Simulation summary

Formula & Symmetry & System & Method & Half the trace of the surface stress tensor (tensile positive) [N/m] \\
\hline
Cd$_{3}$Tl$_{2}$Sb$_{3}$(010) surface & C2/m, monoclinic & Cd$_{3}$Tl$_{2}$Sb$_{3}$ termination above Cd$_{3}$Tl$_{2}$Sb$_{3}$ & r²SCAN+rVV10 & 0.4 \\
Ni8Ir & I4/mmm & (301) surface, ending in Ni8Ir over Ni8Ir & r²SCAN & 2.5 \\
Gd$_{2}$CoGe$_{2}$(100) surface & C2/m, monoclinic & a half-occupied layer of Gd$_{2}$Ge$_{2}$ termination above Ge & r²SCAN & 0.6 \\
La$_{2}$NiRh$_{2}$(001) surface & Cmce, orthorhombic & a half-occupied layer of Ni termination above La & r²SCAN & 2.0 \\